At the HSE06 hybrid DFT level, RbY2TlSe4 in P-6m2 (+1% biaxial strain in the (11-20) plane) shows a calculated band gap of 2.53 eV. According to HSE06 hybrid DFT, Cs2LiSbCl6 in Fm-3m has a calculated band gap of 3.79 eV. At the HSE06 hybrid DFT level, fluorite-type PtSn2 in Fm-3m (+6.75% shear strain between [110] and [001]) shows a calculated band gap of 0.00 eV. At the HSE12s level, FeIr2Zn in R-3m (spins parallel) shows a calculated band gap of 0.00 eV. At the GW (G0W0@r2SCAN) level, Li8SnGeO8 in Amm2 (+4.5% shear strain between [010] and [001]) shows a calculated band gap of 5.98 eV. At the HSE06 hybrid DFT level, Ag3AuZn2O8 in P-1 shows a calculated band gap of 2.11 eV. According to GGA-PBEsol, NaLuRhSb in P4222 has a calculated band gap of 0.00 eV. At the HISS level, Sn4C2TeSe in P-6m2 shows a calculated band gap of 0.00 eV. At the TPSS level, SrLaInO4 in I4mm shows a calculated band gap of 3.04 eV. At the HISS+SOC level, LaAu2Li2 in I4/mmm (+1.6% biaxial strain in the (001) plane) shows a calculated band gap of 0.00 eV. At the r2SCAN meta-GGA level, NbAu6Ni in P4/mmm shows a calculated band gap of 0.00 eV. At the BEEF-vdW level, RhCuSn3 in I4mm (on the lattice of RhCuAl3) shows a calculated band gap of 0.00 eV. According to HSE06 hybrid DFT, Al7PAs2Sb4 in R3m has a calculated band gap of 1.04 eV. According to HSE06 hybrid DFT, Mg3Pb3Se2Te4 in P3m1 (on the lattice of Mg3Cd3Se2Te4) has a calculated band gap of 0.95 eV. According to HSEsol+SOC, Nb3Mo3PbGe in R3 (+3% uniaxial strain along [0001], other dimensions held) has a calculated band gap of 0.00 eV. According to WC, KAlTe2 in P42/m (+3% biaxial strain in the (001) plane) has a calculated band gap of 2.18 eV. According to HSE06 hybrid DFT, Sr2ScTaO6 in P4/mmm has a calculated band gap of 2.63 eV. At the DFT-LDA level, Zr2PdCu in P4/mmm (+2% uniaxial strain along [110], other dimensions held) shows a calculated band gap of 0.00 eV. At the HSE12s level, InGa2 in I4/mmm (+3% biaxial strain in the (001) plane) shows a calculated band gap of 0.00 eV. According to HSE06+D3(BJ), Zr3Se5Te in R3 has a calculated band gap of 0.78 eV. At the HSE06 hybrid DFT level, CuAu3Ag2In4Sn2 in Amm2 shows a calculated band gap of 0.00 eV. In experiments on unstrained NbC (NaCl type, Fm-3m), the band gap is 0 eV (a metal, no gap). According to vdW-DF2, rock-salt columbium carbide (+2.25% shear strain between [110] and [001]) has a calculated band gap of 0.00 eV. According to HSE06 hybrid DFT, LaCu2BiS4 in P2/m has a calculated band gap of 0.94 eV. In the lab, ZnS0.5Te0.5 (alloy) shows a band gap of 2.36 eV. According to GW (G0W0@r2SCAN), Zn2STe in I-42d has a calculated band gap of 2.83 eV.